{"formula": "rubidium zinc chloride (Rb2ZnCl4)", "sg": "I4/mmm", "xc": "PBEsol", "electron band mass [m_0]": 0.51}
{"formula": "scandium zinc carbide (Sc3ZnC)", "sg": "Pm-3m", "xc": "PBEsol", "formation energy from the elements [eV per atom]": -0.44}
{"formula": "gallium aluminum sulfide (Ga7AlS8)", "sg": "P3m1", "xc": "r2SCAN+D3(BJ)", "hole effective mass m_h* harmonically averaged over directions [m_0]": 0.617}
{"formula": "zirconium molybdenum nitride (ZrMoN)", "sg": "P4/nmm", "xc": "r2SCAN", "average DOS within approximately ±0.2 eV of the Fermi level [states/eV per atom]": 0.398, "free-carrier plasma energy averaged over all directions [eV]": 5.013, "intraband plasma energy for polarisation parallel to the basal plane [eV]": 5.158, "bare c-axis plasma frequency ω_p,c [eV]": 4.707, "directionally averaged resistivity–mean free path product [10⁻¹⁶ Ω m²]": 12.44, "product of resistivity and electron mean free path in the ab plane [10⁻¹⁶ Ω m²]": 12.20}